First-principles data

[r2SCAN] Mg2CdIn6Ge3P12 (space group I222): density = 4.16 g/cm³, energy above competing phases = 7 meV/atom, cohesive energy = 3.31 eV/atom
[HSE06] NaYSnTe3 (space group Imm2): computed least direct gap = 1.71 eV